DFT results

C4NaO12Zn3 (space group R32, #155) / DFT-r2SCAN / ρλ along the worst axis: 107 ×10⁻¹⁶ Ω m² / spin polarization P of the electric current: -100 %
Ca2Ga3Pd (space group Fmmm, #69) / DFT-r2SCAN / ρλ along the worst axis: 18.0 ×10⁻¹⁶ Ω m²
IrNbNi2 (space group Cmcm, #63) / DFT-r2SCAN / ρλ along the worst axis: 42.9 ×10⁻¹⁶ Ω m²
GaNiRuZn (space group Pmmm, #47) / DFT-r2SCAN / ρλ along the worst axis: 17.6 ×10⁻¹⁶ Ω m²
Ge4Sn2V6Y (space group P6/mmm, #191) / DFT-r2SCAN / ρλ along the worst axis: 39.2 ×10⁻¹⁶ Ω m²
AgBa5 (space group C2/m, #12) / DFT-r2SCAN / ρλ along the worst axis: 181 ×10⁻¹⁶ Ω m²
CoIr3 (space group P63/mmc, #194) / DFT-r2SCAN / ρλ along the worst axis: 8.02 ×10⁻¹⁶ Ω m² / spin polarization P of the electric current: -20 %
La2Pt4In3Ge (space group P-4m2) / DFT-r2SCAN / ρλ along the worst axis: 34.6 ×10⁻¹⁶ Ω m²
Ba2Pd6AlGe (space group C2/m) / DFT-r2SCAN / ρλ along the worst axis: 35.4 ×10⁻¹⁶ Ω m²
Co3Ge5Sm2 (space group Ibam, #72) / DFT-r2SCAN / ρλ along the worst axis: 24.5 ×10⁻¹⁶ Ω m² / spin polarization P of the electric current: 21 %
Ge2MgPt2Y (space group P-3m1, #164) / DFT-r2SCAN / ρλ along the worst axis: 19.3 ×10⁻¹⁶ Ω m²
AgSc2Se (space group Cmcm, #63) / DFT-r2SCAN / ρλ along the worst axis: 50.9 ×10⁻¹⁶ Ω m²